DFT results

According to LAK with a full core hole on r2SCAN geometries, an O atom (neighbours Zn at 1.99 Å (which has 4 O), In at 2.15 Å (4 O), In at 2.18 Å (5 O), In at 2.34 Å (6 O); 1.94 Å from the defect) at an O vacancy (charge +2; the missing O was bonded to 2 In and 2 Zn; nearest metals Zn at 2.0 Å, In at 2.2 Å, In at 2.5 Å, Zn at 2.6 Å and Ga at 3.1 Å) in a-InGaZnO₄ (1 eV smearing, energy calibration from the experimental ZnO peak position) (remark: not checked against measurements; a learned potential made the glass; includes a lasting rearrangement of the glass) has an O K-edge absorption intensity at the top of peak 1 of 2 (as a cross section) of 1.15 Mb and an absolute height of the 2nd of 2 peaks in the oxygen K-edge absorption spectrum of 0.66 Mb.